DFT results

r2SCAN+rVV10 predicts that POBr(100) surface in #19 has a valence band maximum below the vacuum level of 6.68 eV.

r2SCAN+rVV10 gives the (001) surface of CaMg(O2)2 in P21/c a valence band maximum below the vacuum level of 4.76 eV.